r2SCAN+rVV10 on rev-vdW-DF2 geometries run on one W atom on free-standing monolayer 1H-TaS2 with one S vacancy in the upper face (remark: this method missed its lab check; noisy, as this method makes the sheet falsely magnetic) finished: lowest-energy-site energy with respect to an adatom on the pristine monolayer = -0.27 eV